First-principles data

intermetallic Au8InSn2 [C2/m, No. 12], (100) slab, 22.1 Å film by DFT (LDA) => electronic density of states near the Fermi level (within about 0.2 eV) 0.348 states/eV per atom